Simulation summary

TlSe-type InTlTe2 (I4/mcm), (101) surface, 10.8 Å film
functional: GGA-PBEsol
remark: doubtful: the cells may differ in a second way, such as a distortion that only some of them made, so their differences needn't come from the stated change
EA: 4.18 eV

(001)-oriented ordered Ge0.5Si0.5O2 surface (P21, No. 4), 21.1 Å thick film
functional: GGA-PBEsol
EA: 5.25 eV

(001)-oriented α-PbO2-type GeO2 surface (Pbcn, No. 60), 9.6 Å thick film
functional: GGA-PBE
EA: 5.39 eV

BN (P-6m2, No. 187), two-dimensional (2D) nanosheet, 3L
functional: rev-vdW-DF2
EA: 1.54 eV
expt.: BN (cubic, F-43m): electron affinity = -0.3 eV

(010)-oriented AlTaN2O surface (Cc, No. 9), 12.2 Å thick film
functional: r²SCAN
EA: 3.50 eV

2H-WSSe (P63mc), sheet, 3 layers
functional: r2SCAN+D3(BJ)
remark: doubtful
EA: 5.39 eV

BaBiO2Br (I4mm), (100) surface, 4.1 Å film
functional: HSE
EA: 2.50 eV

TiTaO4 (I41md), (110) surface, 9.5 Å film
functional: r²SCAN
EA: 4.31 eV